First-principles data

GaZnAgTe₃ (Cm, monoclinic), (010)-oriented surface, 6.5 Å thin film
functional: HSE12
calculated electronic band gap: 2.06 eV

SnZrScC (P6₃mc, hexagonal), (112̄0)-oriented surface, 6.7 Å thin film
functional: r²SCAN
surface formation energy: 1.83 J/m²

Al₃Ag₂La (P6/mmm, hexagonal), Hf-on-La substitution, 1 out of 9
functional: PET-OMAD-S (machine-learned potential)
ΔE_sub: 1.79 eV

BaBr₂ (barium dibromide) (P31m, trigonal), Sr-on-Ba substitution (site 1 of 2), 1 out of 9
functional: evGW@r2SCAN
calculated largest energy gap near the Fermi level: 6.414 eV
calculated gap between the highest occupied and lowest unoccupied levels: 6.414 eV

Hg₄MgSeTe₄ (Imm2, orthorhombic), (100)-oriented surface, 9.1 Å thin film
functional: GGA-PBEsol
ionization energy: 5.02 eV

CsCl-type ruthenium monoaluminide, Lu-on-Ru substitution, 1 out of 16
functional: r2SCAN+SOC
ΔE_sub: 1.00 eV

NiPt₂Co (Pmm2, orthorhombic), (110)-oriented surface, 6.5 Å thin film
functional: HSE
remark: doubtful: it includes the strain energy of another functional's geometry
surface formation energy: 1.47 J/m²

NbRbCl₆ (R3̄, rhombohedral), (112̄0)-oriented surface, 9.4 Å thin film
functional: HSE
calculated electronic band gap: 3.57 eV

MnPdCo3Ni3 (Pm)
functional: optB86b-vdW
remark: doubtful: it includes the strain energy of another functional's geometry
ΔH_f: 0.08 eV per atom

AlIr₂TiY (I4̄m2, tetragonal), (100)-oriented surface, 8.0 Å thin film
functional: r²SCAN
nearest-neighbor distance averaged over all atoms: 2.556 Å
geometric slab thickness excluding atomic radii: 6.090 Å
shortest interatomic distance: 2.410 Å

Ni₅Fe₂ (C2/m, monoclinic), (100)-oriented surface, 15.0 Å thin film
functional: GGA-PBEsol
near-Fermi-level density of states (DOS, window half-width ≈ 0.2 eV): 1.115 states/eV per atom
spin polarisation in the vicinity of the Fermi level: -67.56 %
maximum site-projected spin moment: 2.722 Bohr magnetons

HfO2 (P42/nmc), (101) surface, 14.6 Å film
functional: r2SCAN+D3(BJ)-ATM
surface formation energy: 1.49 J/m²